{"formula": "IrTeI", "sg": "F-43m", "case": "gap: HSE06, wavelength: 589, thickness: 500", "xc": "HSE06 (with PBE's spin-orbit coupling added)", "calculated band gap indirectness with SOC (E_dir − Eg) [eV]": 0.00}
{"formula": "LiPbBr3 (lithium lead bromide)", "sg": "Pnma, orthorhombic", "case": "gap: HSE06, wavelength: 589, thickness: 500", "xc": "HSE06 (with PBE's spin-orbit coupling added)", "calculated band gap indirectness with SOC (E_dir − Eg) [eV]": 0.03}